Calculated properties

Within ωB97M(2)//PBE0-D3(BJ), the gas-phase reaction W(C2Me2)(CO)5 → W(CO)5 + butyne (C2Me2: 2-butyne, butyne: 2-butyne) (remark: this method missed its lab check) is found to have a reaction enthalpy for bond cleavage at 298 K of 141.3 kJ mol⁻¹.

Within ωB97M(2)//PBE0-D3(BJ), the gas-phase reaction RuCpMe(CO)2 → RuMe(CO)2 + Cp (remark: not checked against measurements; far from the other functionals) is found to have a reaction enthalpy for bond cleavage at 298 K of 466.8 kJ mol⁻¹.

the gas-phase reaction PMe2(NMe2) → PMe2 + NMe2 was studied in ωB97M(2)//PBE0-D3(BJ) (remark: not checked against measurements), where its reaction enthalpy for bond cleavage at 298 K equals 300.0 kJ mol⁻¹.

Within CCSD(T)//PBE0-D3(BJ), the gas-phase reaction TiI → Ti + I (remark: a ground state's spin is unsure) is found to have a reaction enthalpy for bond cleavage at 298 K of 270.7 kJ mol⁻¹.

the gas-phase reaction Mg(vinyl)2 → Mg(vinyl) + vinyl was studied in CCSD(T)//PBE0-D3(BJ) (remark: not checked against measurements), where its reaction enthalpy for bond cleavage at 298 K equals 301.1 kJ mol⁻¹.

Within ωB97M(2)//PBE0-D3(BJ), the gas-phase reaction Cu(thd) → Cu + thd (thd: 2,2,6,6-tetramethyl-3,5-heptanedionato) (remark: not checked against measurements) is found to have a reaction enthalpy for bond cleavage at 298 K of 358.3 kJ mol⁻¹.

the gas-phase reaction Si(NCO)(NMe2)3 → Si(NMe2)3 + NCO was studied in CCSD(T)//PBE0-D3(BJ) (remark: not checked against measurements), where its reaction enthalpy for bond cleavage at 298 K equals 530.2 kJ mol⁻¹.

the gas-phase reaction YCp3(PH3) → YCp3 + PH3 was studied in ωB97M-V//PBE0-D3(BJ) (remark: not checked against measurements), where its reaction enthalpy for bond cleavage at 298 K equals 46.0 kJ mol⁻¹, its reaction free energy at 298 K and 1 bar equals 3 kJ mol⁻¹, its reaction free energy at 500 K and 1 bar equals -27 kJ mol⁻¹ and its reaction free energy at 700 K and 1 bar equals -56 kJ mol⁻¹.